Formula	Symmetry	Case	Theory	Remark	Result
diamond cubic Si	Fd-3m	Sn on Si's site next to Zn on Si's site, net spin 1 μB at charge -1 and 0 μB at charge -2	DD-r2SCAN	such values missed their lab check	vertical PL energy, conduction band electron captured by the defect at q = -1 0.09 eV; vertical optical transition energy for electron ionization at q = -2 0.35 eV; vertical emission energy for recombination of a valence band hole with the defect in charge state -2 0.79 eV; vertical optical ionization energy, hole to the valence band, initial charge state -1 1.06 eV
monoclinic HfO₂	-	complex formed by an oxygen-site vacancy and a magnesium dopant on a hafnium site (VO–MgHf), O site surrounded by 3 Hf atoms averaging 2.08 Å away, m_tot(q = +2) = 0 μB, m_tot(q = +1) = 1 μB	HISS	one charge is never the lowest (negative U); such values missed their lab check	vertical PL energy, conduction band electron captured by the defect at q = +2 0.45 eV
HfZrO₄	Pc	carbon dopant on an oxygen site (CO), O position, neighbour shell 2 Hf + 2 Zr averaging 2.19 Å, spin moment 1 μB at q = +5, 0 μB at q = +4	DD-r2SCAN	it has rearranged away from the named sites; one charge is never the lowest (negative U); an unsure charge correction; a lower structure may be missing; the host also self-traps holes; such values missed their lab check	vertical emission energy for recombination of a valence band hole with the defect in charge state +4 0.56 eV; vertical optical ionization energy, hole to the valence band, initial charge state +5 3.80 eV
α-quartz SiO2	P3221	Ge on Si's site next to interstitial Na, net spin 1 μB at charge 0 and 0 μB at charge -1, in a metastable form at charge 0	r²SCAN	it has rearranged away from the named sites; one charge is never the lowest (negative U); such energies were too low in their lab check	vertical PL energy, conduction band electron captured by the defect at q = 0 2.10 eV; vertical optical transition energy for electron ionization at q = -1 4.71 eV; vertical emission energy for recombination of a valence band hole with the defect in charge state -1 1.90 eV; vertical optical ionization energy, hole to the valence band, initial charge state 0 4.51 eV